First-principles data

orthorhombic manganese tetraboride (MnB4) [Immm, orthorhombic], spins parallel / r2SCAN+rVV10 / density of states within about 0.4 eV of the Fermi level: 0.101 states/eV per atom / spin polarisation near the Fermi level: -19.28 % / largest spin moment on one atom: 0.669 μB
rhombohedral silver niobium oxide (AgNbO3) [R-3, rhombohedral] / revTPSS / mean electron effective mass: 1.74 electron masses
CaTi2O4-type magnesium aluminum oxide, +3.6% biaxial strain in the (001) plane / HSE06+BSE / refractive index at 589 nm with excitons: 1.831 [measured: unstrained MgAl2O4 (spinel, Fd-3m): refractive index = 1.719 (at 589 nm, natural mineral)]
orthorhombic V2TiHfN4 [Pmm2, orthorhombic], +1.6% uniaxial strain along [001] / AM05 / density of states within about 0.2 eV of the Fermi level: 0.617 states/eV per atom
rhombohedral MnNa2TeO6 [R3, rhombohedral], spins ferromagnetic / DFT (PBEsol) / hole mass (harmonic mean over directions): 5.653 m_e / largest spin moment on one atom: 2.671 μB
monoclinic AlScZnSe2Te2 [C2, monoclinic] / PET-MAD-S 1.6 (machine-learned potential) / volume: 30 Å³ per atom
hexagonal SnZnMn6 [P-6m2, hexagonal] / hybrid DFT (HSE06) (remark: not the ground state; doubtful: it includes the strain energy of another functional's geometry) / formation energy: 0.8 eV per atom
tetragonal Al5Co2Ta [I4/mmm, tetragonal] / DFT (PBEsol) (remark: without LO-TO splitting) / highest zone-center phonon frequency: 394 cm⁻¹